Simulation summary

crystal & space group & case & functional & remark & result \\
\hline
HfV2MoO6 & R3 & - & HSE & doubtful & net moment 0.2 μB per atom \\
rhombohedral germanium diiodide (GeI$_{2}$) & R-3m & Te at the I position (site 2 of 3), 4.17% Te-doped & rev-vdW-DF2 & - & lattice constant a 4.209 Å; lattice constant c 20.80 Å; mean distance from the doped site to its 3 nearest neighbours 2.857 Å; change in volume per atom -1.116 % \\
orthorhombic Ta$_{2}$NbV$_{3}$Ge$_{4}$ & Amm2 & - & PET-OMAD-S (machine-learned potential) & - & highest zone-centre vibration of the computed cell 310.6 cm⁻¹; energy of mixing from TaNb2Ge2 and TaV2Ge2 in the P4/mbm structure 11.85 meV/atom \\
trigonal Zr$_{3}$Ti$_{3}$CoSe$_{2}$ & P31m & neutral Co antisite on the Zr site, 27-atom simulation cell, with respect to the elemental phases & r²SCAN & - & defect formation energy 2.5 eV \\
YSc3CNS2 & C2/m & - & HISS & - & density of states within about 0.4 eV of the Fermi level 0.212 states/eV per atom; energy of mixing from Y4CNS2 and Sc4CNS2 in the P2/m structure 44.48 meV/atom \\
tetragonal RuPt & P4/mmm & - & r²SCAN & - & lattice constant a 2.714 Å; lattice constant c 3.908 Å; density 17.08 g/cm³; mean distance to the nearest neighbour 2.714 Å; shortest distance between two atoms 2.714 Å \\
tetragonal FrLiMgTe$_{2}$ & I-4m2 & (100) face, t$_{film}$ = 11.5 Å & GGA-PBEsol & - & surface energy 0.5 J/m² \\
trigonal Li$_{2}$PdBr$_{6}$ & P-31m & neutral vacancy on the Br sublattice, 27 atoms/cell & HISS & - & calculated widest gap near the Fermi level 2.037 eV; calculated gap between filled and empty levels 2.037 eV; net spin moment of the cell 1 μB; largest spin moment on one atom 0.458 μB \\